Fd-3m Si(111) on I41/amd YPO4(100) was studied in r²SCAN+rVV10, where its shortest distance across equals 1.83 Å.